Computed values

Task: estimate the HSE06-D3(BJ)//r2SCAN+rVV10 result for the reaction Al* + 3 F* + 2 CH4(g) → Al vacancy + AlF(CH3)2(g) + 2 HF(g) at a top Al atom (originally bonded to 5 F) on amorphous AlF3 (1.39 nm² cell) (remark: r2SCAN+rVV10 missed its lab check on which materials etch; one site of one small amorphous model).
Answer: overall ΔE per removed atom 7.47 eV

Task: estimate the HSE06-D3(BJ)//r2SCAN+rVV10 result for the reaction Hf* + 4 F* + 2 Hhfac(g) → Hf vacancy + HfF2(hfac)2(g) + 2 HF(g) at a top Hf atom (originally bonded to 6 F) on (100) HfF4 surface (1.52 nm² cell) (remark: r2SCAN+rVV10 missed its lab check on which materials etch).
Answer: overall ΔE per removed atom 2.78 eV